Simulation summary

formula & space group & system & functional & result \\
\hline
Ba₄PI₄Br & C2/m, #12 & +1.6% biaxial strain parallel to (100), zero out-of-plane strain & DFT (PBEsol) & calculated band gap 1.64 eV \\
Cd₂Hg₂SeS₃ & C2, #5 & - & hybrid DFT (HSE06) & ΔHf -0.52 eV per atom \\